compound, system, functional, remark, "monolayer height, measured from the uncoated surface's highest atom to the molecules' highest atom with H omitted [Å]"
clean AlN(10-10) surface, "ordered monolayer of the carboxylic acid C7HF5O2 (R-COOH → RCOO* + H*, R = pentafluorophenyl, H* on a surface anion), molecular coverage 3.24 nm⁻², 2 per periodic cell", rev-vdW-DF2, this kind of calculation missed its lab check, 7.0
pristine m-ZrO₂(-111), "ordered monolayer of the phosphonic acid C11H25O4P (R-PO(OH)2 → RPO3H* + H*, R = 11-hydroxyundecyl, H* on a surface anion), molecular coverage 4.51 nm⁻², 2 per periodic cell", rev-vdW-DF2, "this kind of calculation missed its lab check; a proton has passed between the heads, so the equation gives their average form", 14.6
pristine (110) facet of Nb, "ordered monolayer of the phosphonic acid C12H27O3P (R-PO(OH)2 → RPO3H* + ½ H2, R = dodecyl), molecular coverage 5.21 nm⁻², 2 per periodic cell", rev-vdW-DF2, this kind of calculation missed its lab check, 17.1
clean RuAl(110) surface, "ordered monolayer of the carboxylic acid C13H10O2 (R-COOH → RCOO* + ½ H2, R = biphenyl-4-yl), molecular coverage 3.19 nm⁻², 2 per periodic cell", rev-vdW-DF2, this kind of calculation missed its lab check; r2SCAN+rVV10's magnetism here may be an artefact, 8.3